Calculated properties

According to GGA-PBEsol, triclinic Li3AgHg2Si2Se8 (P1, #1) has an average distance between Ag and its 4 nearest neighbours of 2.598 Å.
At the GGA-PBEsol level, AgAuSnS2Te (Cc) shows an average distance between Ag and its 4 nearest neighbours of 2.630 Å and an average distance between Au and its 4 nearest neighbours of 2.658 Å.
According to r²SCAN, monoclinic AgAuCd4Ga2O8 (C2, #5) has an average distance between Ag and its 4 nearest neighbours of 2.340 Å and an average distance between Au and its 4 nearest neighbours of 2.363 Å.
At the GGA-PBEsol level, triclinic LiAg3Hg2Si2Se8 (P1, #1) shows an average distance between Ag and its 4 nearest neighbours of 2.602 Å.
At the r²SCAN level, orthorhombic Rb2CuAgHfTe4 (C222, #21) shows an average distance between Ag and its 4 nearest neighbours of 2.837 Å.
According to GGA-PBEsol, triclinic Ba4LiAg3Hf2S10 (P1, #1) has an average distance between Ag and its 4 nearest neighbours of 2.517 Å.
At the HSE level, monoclinic copper silver cadmium iodide (Cu3AgCd2I8) (C2, #5) shows an average distance between Ag and its 4 nearest neighbours of 2.842 Å and an average distance between Cu and its 4 nearest neighbours of 2.655 Å.
According to r²SCAN, monoclinic lanthanum silver gold oxide (La6AgAuO12) (C2/m, #12) has an average distance between Ag and its 4 nearest neighbours of 2.006 Å.
At the HSE level, Sc2LiAgHf2Se8 (Imm2) shows an average distance between Ag and its 4 nearest neighbours of 2.601 Å.
At the GGA-PBEsol level, monoclinic K4Ag3AuZr2S8 (C2, #5) shows an average distance between Ag and its 4 nearest neighbours of 2.547 Å and an average distance between Au and its 4 nearest neighbours of 2.527 Å.
According to GGA-PBEsol, orthorhombic copper silver zinc bromide (CuAgZnBr4) (P222, #16) has an average distance between Ag and its 4 nearest neighbours of 2.649 Å.